Computed values

* BaAl2S4 (I422): LMBJ (remark: doubtful) hole mass (harmonic mean over directions) 2.250 m_e
* CsKPdI4 (Pmmm): DFT-PBEsol hole mass (harmonic mean over directions) 0.778 m_e, shear modulus (Hill average) 4.74 GPa, Young's modulus (Hill average) 12.10 GPa, highest zone-centre vibration of the computed cell 212.7 cm⁻¹, Poisson's ratio (Hill average) 0.278, longitudinal speed of sound in a polycrystal 1.925 km/s
* C2INO (#2): DFT (LDA) (remark: doubtful) hole mass (harmonic mean over directions) 1.740 m_e
* MgCd2ZnS2O2 (#6): DFT (LDA) hole mass (harmonic mean over directions) 0.431 m_e, energy of mixing from MgCd2ZnO4 and MgCd2ZnS4 in the Pm structure 2.877 meV/atom
* Mg6Se5O (#157): DFT-PBEsol (remark: doubtful) hole mass (harmonic mean over directions) 0.589 m_e
* Cd4Be2STe5 (#156): r2SCAN+D3(BJ) hole mass (harmonic mean over directions) 0.301 m_e
* CsSrAs (#129): DFT-PBEsol hole mass (harmonic mean over directions) 0.914 m_e, shear modulus (Hill average) 8.36 GPa, Young's modulus (Hill average) 21.85 GPa, elastic constant C11 36.19 GPa, elastic constant C12 5.69 GPa
* BeCd5Te6 (#146): DFT-PBEsol hole mass (harmonic mean over directions) 0.226 m_e, shear modulus (Hill average) 16.09 GPa, Young's modulus (Hill average) 42.85 GPa, elastic constant C11 64.42 GPa, elastic constant C12 33.21 GPa
* Ag4Ge2Te5S (#8): hybrid DFT (HSE06) hole mass (harmonic mean over directions) 0.688 m_e, energy of mixing from Ag2GeS3 and Ag2GeTe3 in the Cmc21 structure 22.58 meV/atom
* MgPbPAs (I212121): DFT (LDA) hole mass (harmonic mean over directions) 0.096 m_e
* ScCu2GaO4 (#164): AM05 (remark: doubtful) hole mass (harmonic mean over directions) 1.048 m_e
* Na2SnZrSe3S (#6): hybrid DFT (HSE06) hole mass (harmonic mean over directions) 0.296 m_e, energy of mixing from Na2SnZrSe4 and Na2SnZrS4 in the P2/m structure 1.746 meV/atom
* LaYV2O8 (I-4m2): DFT-PBEsol (remark: doubtful) hole mass (harmonic mean over directions) 1.521 m_e
* La2InSbTe6 (Cm): rVV10 (remark: doubtful) hole mass (harmonic mean over directions) 0.473 m_e
* CaLa2TiO6 (#146): DFT (r2SCAN) (remark: doubtful) hole mass (harmonic mean over directions) 1.904 m_e, shear modulus (Hill average) 52.16 GPa, Young's modulus (Hill average) 137.9 GPa, elastic constant C11 241.6 GPa, elastic constant C12 100.0 GPa
* Mg2SnGeP4 (#82): DFT (r2SCAN) hole mass (harmonic mean over directions) 0.336 m_e
* Li4Si2SeS5 (#1): DFT (r2SCAN) (remark: doubtful) hole mass (harmonic mean over directions) 1.918 m_e
* CaZnSbH (#166): DFT-PBEsol hole mass (harmonic mean over directions) 0.158 m_e, shear modulus (Hill average) 32.78 GPa, Young's modulus (Hill average) 80.42 GPa, elastic constant C11 102.2 GPa, elastic constant C12 31.14 GPa
* BaSr3H4As4 (#44): DFT (r2SCAN) hole mass (harmonic mean over directions) 0.550 m_e
* BaMg3C4N8 (R-3m): TM hole mass (harmonic mean over directions) 0.922 m_e
* Rb2CdGeSe4 (#121): PBEsol+D3 hole mass (harmonic mean over directions) 0.624 m_e
* PbMg4Se5 (#44): DFT (r2SCAN) (remark: doubtful) hole mass (harmonic mean over directions) 2.253 m_e
* Cs2Li4BrCl5 (#121): DFT-PBEsol (remark: doubtful) hole mass (harmonic mean over directions) 1.936 m_e
* KSr2O6I (#148): vdW-DF3-opt2 hole mass (harmonic mean over directions) 2.672 m_e